We ran PBEsol on Cd2Zn2STe3 in #156 and found that its shear modulus (Hill average) is 15.79 GPa, its Young's modulus (Hill average) is 42.59 GPa, its elastic constant C11 is 64.31 GPa, its elastic constant C12 is 37.44 GPa, its elastic constant C13 is 32.25 GPa and its elastic constant C33 is 92.57 GPa.